First-principles data

RbBrF6 (R-3m, no. 166)
functional: HSE06
calculated smallest direct gap: 5.402 eV

Sr2SiF8 (C2/m, no. 12), uniaxially strained by +1% along [001]
functional: HSE06
volume: 14.4 Å³/atom